DFT results

- Sr2InNbO6 [P21/c]: r2SCAN meta-GGA electrons per atom (filled shells, O 2p) 5.1, band centre from the valence band top (filled shells, O 2p) -1.61 eV
- orthorhombic BaCaTe2 [#59]: r²SCAN+rVV10 electrons per atom (filled shells, Ba 5p) 6.0, band centre from the valence band top (filled shells, Ba 5p) -12.67 eV, electrons per atom (filled shells, Te 5s) 1.9, band centre from the valence band top (filled shells, Te 5s) -9.65 eV, electrons per atom (filled shells, Te 5p) 5.4, band centre from the valence band top (filled shells, Te 5p) -1.29 eV
- tetragonal Zr2Zn2Ga [#127]: r2SCAN meta-GGA electrons per atom (filled shells, Zr 4d) 3.3, band centre from the Fermi level (filled shells, Zr 4d) -1.89 eV, electrons per atom (filled shells, Zn 3d) 9.9, band centre from the Fermi level (filled shells, Zn 3d) -7.61 eV, electrons per atom (filled shells, Ga 4s) 1.3, band centre from the Fermi level (filled shells, Ga 4s) -7.09 eV
- orthorhombic La6Co2Ag [#71]: r2SCAN meta-GGA electrons per atom (filled shells, Ag 4d) 9.7, band centre from the Fermi level (filled shells, Ag 4d) -4.97 eV
- hexagonal YPdSn [#189]: r2SCAN meta-GGA electrons per atom (filled shells, Y 4d) 2.1, band centre from the Fermi level (filled shells, Y 4d) -2.18 eV, electrons per atom (filled shells, Pd 4d) 9.3, band centre from the Fermi level (filled shells, Pd 4d) -3.00 eV, electrons per atom (filled shells, Sn 5s) 1.3, band centre from the Fermi level (filled shells, Sn 5s) -7.77 eV
- rhombohedral Sr4LaY3Te8 [#166]: r²SCAN+rVV10 electrons per atom (filled shells, Te 5p) 4.9, band centre from the Fermi level (filled shells, Te 5p) -4.09 eV
- monoclinic C6H8CdN10S2 [#14]: r²SCAN+rVV10 electrons per atom (filled shells, Cd 4d) 10, band centre from the valence band top (filled shells, Cd 4d) -6.76 eV, electrons per atom (filled shells, C 2p) 2.4, band centre from the valence band top (filled shells, C 2p) -5.10 eV, electrons per atom (filled shells, N 2p) 3.6, band centre from the valence band top (filled shells, N 2p) -4.44 eV
- rhombohedral MgNiGa4O8 [#160]: r²SCAN+U electrons per atom (filled shells, O 2p) 5.0, band centre from the valence band top (filled shells, O 2p) -3.15 eV
- triclinic InV(BF4)F2 [#1]: r²SCAN+U+rVV10 electrons per atom (filled shells, B 2p) 0.8, band centre from the valence band top (filled shells, B 2p) -10.08 eV, electrons per atom (filled shells, F 2p) 5.6, band centre from the valence band top (filled shells, F 2p) -6.86 eV
- tetragonal NbFe4Ni15 [#123]: r2SCAN meta-GGA electrons per atom (filled shells, Nb 4d) 4.4, band centre from the Fermi level (filled shells, Nb 4d) -3.69 eV, electrons per atom (filled shells, Fe 3d) 6.5, band centre from the Fermi level (filled shells, Fe 3d) -3.87 eV, electrons per atom (filled shells, Ni 3d) 8.8, band centre from the Fermi level (filled shells, Ni 3d) -2.45 eV
- Ca5Ag2Sb [I4/mcm]: r2SCAN meta-GGA electrons per atom (filled shells, Ag 4d) 9.9, band centre from the Fermi level (filled shells, Ag 4d) -5.22 eV, electrons per atom (filled shells, Sb 5s) 1.8, band centre from the Fermi level (filled shells, Sb 5s) -9.58 eV, electrons per atom (filled shells, Sb 5p) 4.9, band centre from the Fermi level (filled shells, Sb 5p) -2.77 eV
- tetragonal Li2ZnSn2 [#141]: r2SCAN meta-GGA electrons per atom (filled shells, Zn 3d) 10, band centre from the Fermi level (filled shells, Zn 3d) -8.27 eV, electrons per atom (filled shells, Sn 5s) 1.5, band centre from the Fermi level (filled shells, Sn 5s) -8.06 eV, electrons per atom (filled shells, Sn 5p) 3.4, band centre from the Fermi level (filled shells, Sn 5p) -3.24 eV
- monoclinic NbMoTe4 [#12]: r²SCAN+rVV10 electrons per atom (filled shells, Te 5p) 4.1, band centre from the Fermi level (filled shells, Te 5p) -3.19 eV
- trigonal Rb3Ag2CaF9 [#164]: r2SCAN meta-GGA electrons per atom (filled shells, Rb 4p) 6.0, band centre from the valence band top (filled shells, Rb 4p) -9.23 eV, electrons per atom (filled shells, Ag 4d) 9.3, band centre from the valence band top (filled shells, Ag 4d) -2.76 eV, electrons per atom (filled shells, F 2p) 5.7, band centre from the valence band top (filled shells, F 2p) -3.34 eV
- rhombohedral Cs8AuI4Cl3 [#166]: r²SCAN+rVV10 electrons per atom (filled shells, Cl 3p) 5.8, band centre from the valence band top (filled shells, Cl 3p) -1.67 eV
- η-W6Ni6C: r2SCAN meta-GGA electrons per atom (filled shells, W 5d) 5.0, band centre from the Fermi level (filled shells, W 5d) -3.16 eV, electrons per atom (filled shells, Ni 3d) 8.8, band centre from the Fermi level (filled shells, Ni 3d) -2.46 eV, electrons per atom (filled shells, C 2p) 3.3, band centre from the Fermi level (filled shells, C 2p) -5.30 eV
- hexagonal Mg3Ag3Ga2 [#189]: r2SCAN meta-GGA electrons per atom (filled shells, Ag 4d) 9.8, band centre from the Fermi level (filled shells, Ag 4d) -5.23 eV, electrons per atom (filled shells, Ga 4s) 1.6, band centre from the Fermi level (filled shells, Ga 4s) -6.44 eV, electrons per atom (filled shells, Ga 4p) 3.2, band centre from the Fermi level (filled shells, Ga 4p) -2.89 eV
- orthorhombic La3RhAg [#62]: r2SCAN meta-GGA electrons per atom (filled shells, La 5d) 2.2, band centre from the Fermi level (filled shells, La 5d) -1.67 eV, electrons per atom (filled shells, La 4f) 0.2, band centre from the Fermi level (filled shells, La 4f) -1.93 eV, electrons per atom (filled shells, Rh 4d) 8.2, band centre from the Fermi level (filled shells, Rh 4d) -2.86 eV
- cubic ScIrSb [#216]: r2SCAN meta-GGA electrons per atom (filled shells, Sc 3d) 1.8, band centre from the Fermi level (filled shells, Sc 3d) -2.02 eV, electrons per atom (filled shells, Ir 5d) 8.2, band centre from the Fermi level (filled shells, Ir 5d) -2.48 eV, electrons per atom (filled shells, Sb 5s) 1.6, band centre from the Fermi level (filled shells, Sb 5s) -9.90 eV
- (VO)2F4·3H2O [C2/c]: r²SCAN+U+rVV10 electrons per atom (filled shells, V 3d) 2.9, band centre from the valence band top (filled shells, V 3d) -3.08 eV, electrons per atom (filled shells, O 2p) 4.8, band centre from the valence band top (filled shells, O 2p) -4.04 eV, electrons per atom (filled shells, H 1s) 0.3, band centre from the valence band top (filled shells, H 1s) -7.88 eV
- orthorhombic YAu5Al2 [#71]: r2SCAN meta-GGA electrons per atom (filled shells, Y 4d) 2.0, band centre from the Fermi level (filled shells, Y 4d) -2.73 eV, electrons per atom (filled shells, Au 5d) 9.7, band centre from the Fermi level (filled shells, Au 5d) -5.03 eV, electrons per atom (filled shells, Al 3p) 2.5, band centre from the Fermi level (filled shells, Al 3p) -3.82 eV
- rhombohedral Ca2Ag9In [#166]: r2SCAN meta-GGA electrons per atom (filled shells, Ag 4d) 9.9, band centre from the Fermi level (filled shells, Ag 4d) -4.95 eV, electrons per atom (filled shells, In 5s) 1.7, band centre from the Fermi level (filled shells, In 5s) -4.73 eV, electrons per atom (filled shells, In 5p) 2.5, band centre from the Fermi level (filled shells, In 5p) -2.16 eV
- orthorhombic La2Pt3Al5 [#72]: r2SCAN meta-GGA electrons per atom (filled shells, La 5d) 2.2, band centre from the Fermi level (filled shells, La 5d) -2.50 eV, electrons per atom (filled shells, La 4f) 0.2, band centre from the Fermi level (filled shells, La 4f) -1.98 eV, electrons per atom (filled shells, Pt 5d) 9.0, band centre from the Fermi level (filled shells, Pt 5d) -3.89 eV
- tetragonal Pt5CuAg2 [#139]: r2SCAN meta-GGA electrons per atom (filled shells, Pt 5d) 9.0, band centre from the Fermi level (filled shells, Pt 5d) -3.14 eV, electrons per atom (filled shells, Cu 3d) 9.8, band centre from the Fermi level (filled shells, Cu 3d) -2.22 eV, electrons per atom (filled shells, Ag 4d) 9.8, band centre from the Fermi level (filled shells, Ag 4d) -4.43 eV
- monoclinic KCoSnO4 [#10]: r²SCAN+U electrons per atom (filled shells, Sn 5p) 0.8, band centre from the valence band top (filled shells, Sn 5p) -3.89 eV, electrons per atom (filled shells, O 2p) 5.0, band centre from the valence band top (filled shells, O 2p) -2.43 eV
- monoclinic Ba2Pd2Ga [#15]: r2SCAN meta-GGA electrons per atom (filled shells, Ba 5p) 6.0, band centre from the Fermi level (filled shells, Ba 5p) -14.01 eV, electrons per atom (filled shells, Pd 4d) 9.5, band centre from the Fermi level (filled shells, Pd 4d) -2.96 eV, electrons per atom (filled shells, Ga 4s) 1.5, band centre from the Fermi level (filled shells, Ga 4s) -6.09 eV
- tetragonal TiMn3Ir2Al2 [#115]: r2SCAN meta-GGA electrons per atom (filled shells, Al 3p) 2.6, band centre from the Fermi level (filled shells, Al 3p) -3.89 eV
- rhombohedral Y8Ga3Te4Se [#166]: r²SCAN+rVV10 electrons per atom (filled shells, Y 4d) 2.0, band centre from the Fermi level (filled shells, Y 4d) -2.48 eV, electrons per atom (filled shells, Ga 4s) 1.2, band centre from the Fermi level (filled shells, Ga 4s) -5.92 eV, electrons per atom (filled shells, Ga 4p) 2.5, band centre from the Fermi level (filled shells, Ga 4p) -1.05 eV
- orthorhombic BaLuCuSe3 [#63]: r²SCAN+rVV10 electrons per atom (filled shells, Ba 5p) 6.0, band centre from the valence band top (filled shells, Ba 5p) -13.17 eV, electrons per atom (filled shells, Lu 5d) 2.0, electrons per atom (filled shells, Lu 4f) 14, band centre from the valence band top (filled shells, Lu 4f) -4.92 eV, electrons per atom (filled shells, Cu 3d) 9.8
- TlPb2NpBr8 [P2/m]: r²SCAN+U electrons per atom (filled shells, Tl 6s) 2.0, band centre from the valence band top (filled shells, Tl 6s) -3.78 eV, electrons per atom (filled shells, Tl 6p) 0.8, electrons per atom (filled shells, Pb 6s) 2.0, band centre from the valence band top (filled shells, Pb 6s) -7.26 eV, electrons per atom (filled shells, Pb 6p) 1.3
- K2PO3F [Pnma]: r2SCAN meta-GGA electrons per atom (filled shells, F 2p) 5.6, band centre from the valence band top (filled shells, F 2p) -5.40 eV
- triclinic BaCoRuO5 [#2]: r²SCAN+U electrons per atom (filled shells, Ba 5p) 5.9, band centre from the valence band top (filled shells, Ba 5p) -11.15 eV, electrons per atom (filled shells, Co 3d) 6.9, band centre from the valence band top (filled shells, Co 3d) -4.79 eV, electrons per atom (filled shells, Ru 4d) 5.5, band centre from the valence band top (filled shells, Ru 4d) -4.48 eV